Computed values

r²SCAN on r²SCAN+rVV10 geometries run on regular-density glassy SiO2 (structure created by bond switching), one He atom (remark: the same calculation in r2SCAN+rVV10 missed its lab check on average over such films; the glass is a bond-switching model) finished: overall permeation barrier along the optimal minimum-energy path (MEP) through the glass, referenced to the isolated gas species (5-cell median) = 0.14 eV, median diffusion activation energy ED (5 cells, maximum along the most favourable pathway through the glass, measured from the most stable site) = 0.14 eV
LAK on r²SCAN geometries run on amorphous InGaZnO4 generated with a cooling rate of 270 K/ps, Ga atom (bonded to 4 O; 3.17 Å from the defect) at interstitial H (charge -1; as a hydroxyl; nearest metals Ga at 2.4 Å, In at 2.5 Å, Zn at 2.6 Å, In at 2.7 Å and Zn at 2.7 Å) (remark: such values missed their lab check; a learned potential made the glass; it may ionize in a larger cell; metals trap two of the electrons, and in HSE06 such forms are almost never as stable as charge +1; includes a lasting rearrangement of the glass) finished: NQCC C_Q for Ga-71 = 20.9 MHz